Calculated properties

Compound  Symmetry  System  Theory  Result
NiCuZnAl  #35  -  PBEsol  near-Fermi-level density of states (DOS, window half-width ≈ 0.4 eV) 0.360 states/eV per atom
HfZrCu  #123  lattice parameters set to HfTiCu values  r2SCAN  ρ0 × λ (∥ c) 24.83 10⁻¹⁶ Ω m²